Computed values

* V2Sb (space group I4/mmm, no. 139): PET-OMat-S (machine-learned potential) V/N 16 Å³/atom